Calculated properties

Compound, Case, Theory, Remark, Result
α-AlF3(01-12) at its fivefold-coordinated site, "ligand transfer F* + Zn(C2H5)2 → C2H5* + ZnF(C2H5), which hands C2H5 to a top Al atom (originally bonded to 5 F), 1.92 nm² cell", ωB97M-V//r2SCAN+rVV10, r2SCAN+rVV10 missed its lab check on barriers; a lower path may exist, activation barrier (from the adsorbed state) 0.64 eV; transition-state energy (relative to the separated reactants) -0.68 eV; reverse barrier (from the adsorbed products) 0.04 eV
cubic SrTiO3 (Pm-3m) with La on 3.7% of the Sr sites (6.2×10²⁰ cm⁻³), "periodic array of neutral dopants, at the undoped r2SCAN lattice, no spin-orbit coupling", LAK on r2SCAN geometries, the same calculation in HSE06 missed its lab check; forms that distort the whole host were lower, optical effective mass (undoped host with as many electrons in rigid bands) 0.748 m_e; unscreened plasma energy (undoped host with as many electrons in rigid bands) 1.07 eV